Computed values

With DFT-PBE, we obtain for BiGa3N4 (space group Pm) a density of 7.170 g/cm³, a mean distance to the nearest neighbour of 2.003 Å, a lattice constant a of 5.593 Å, a lattice constant b of 3.315 Å, a lattice constant c of 5.934 Å and a β of the conventional cell of 93.41 °.

With DFT (LDA), we obtain for RbLi2CaSe4 (space group I4mm) a density of 4.325 g/cm³, a mean distance to the nearest neighbour of 2.714 Å, a lattice constant a of 3.938 Å, a lattice constant c of 22.55 Å and a mean distance from the Ca site to its 12 nearest neighbours of 3.159 Å.

With DFT-PBE, we obtain for PdNiGaAg (space group Cm) a density of 9.621 g/cm³, a mean distance to the nearest neighbour of 2.635 Å, a lattice constant a of 8.932 Å, a lattice constant b of 2.860 Å, a lattice constant c of 4.726 Å and a β of the conventional cell of 101.5 °.

Calculations on CaB6 (space group Pm-3m) with DFT-PBEsol yield a density of 2.474 g/cm³, a mean distance to the nearest neighbour of 1.860 Å, a lattice constant a of 4.130 Å and a mean distance from the Ca site to its 24 nearest neighbours of 3.036 Å. Experimentally, it has a density of 2460 kg/m³ (CaB6 type) and a = 4.15 Å (CaB6 type (D21)).